Computed values

Crystal	Symmetry	System	Functional	Result
MgAu₃	#194	(21-30) face	r2SCAN	surface energy 1.01 J/m^2
Mg₃Zn₂F₁₀	#12	-	r2SCAN	enthalpy of formation -3.32 eV per atom